DFT results

r2SCAN meta-GGA run on monoclinic ZnBeAlPN₄(010) surface in #7 finished: surface energy = 1.81 J/m2
HSE06 hybrid DFT run on trigonal HfTi₂O₆ in #150 finished: calculated band gap = 4.48 eV
r²SCAN+U run on tetragonal Ge₂MoO₆ in #136 finished: largest atomic moment = 1.11 μB, magnetisation = 0.00 T, lead of parallel spins over the best other order = -8 meV per magnetic atom
r2SCAN meta-GGA run on Y5Bi2InS12 in C2/c, (110) surface finished: surface energy = 0.52 J/m2